Simulation summary

[LDA] hcp Sc [P63/mmc], (0001) surface, 5.2 Å film (remark: doubtful: it includes the strain energy of another functional's geometry): surface energy γ = 1.29 J m-2
[PBEsol] WGeSn [C2/m], (100) surface, 8.6 Å film: surface energy γ = 1.26 J m-2
[PBEsol] face-centered cubic Cs(110) surface, d_slab = 13.4 Å: surface energy γ = 0.08 J m-2
[MACE-MPA-0 (machine-learned potential)] ZnGa2S4(101) surface [#121], d_slab = 14.0 Å: surface energy γ = 0.45 J m-2